Simulation summary

In4Ga2N3As3 (P-4m2) was studied in LAK (remark: doubtful: it includes the strain energy of another functional's geometry), where its E_form equals -0.10 eV per atom.
Within PBEsol+DMFT, Ta4FeP (tantalum iron phosphide) (P4/mcc, No. 124) (+2.4% (001) biaxial strain) is found to have a long-time d-shell moment in the paramagnet (maximum over sites) of 0.323 Bohr magnetons, a largest instantaneous d-shell moment m_inst of 1.770 Bohr magnetons and a quasiparticle mass enhancement factor m*/mb of 1.135.
Within DFT (r2SCAN), UAl3 (Pm-3m) (+2.25% uniaxial strain along [001]) (remark: not the ground state) is found to have a net magnetization of 0.67 μ_B/atom.
Within rev-vdW-DF2, ordered WSe1.25Te0.75 (Cm, No. 8) (uniaxial strain ε = +1.2% along [010]) is found to have a mean atomic volume of 22.7 Å^3/atom.